{"formula": "C1 Mo1 N1 Zr1", "sg": "P3", "case": "neutral Mo-site vacancy (VMo) (6-fold site), 36-atom host supercell, chemical potentials taken from the elemental phases", "xc": "r2SCAN", "defect formation energy [eV]": 2.61}
{"formula": "InSiS3", "sg": "C2/m", "case": "sheet, 2 layers", "xc": "r2SCAN+D3(BJ)", "ionization energy [eV]": 6.28}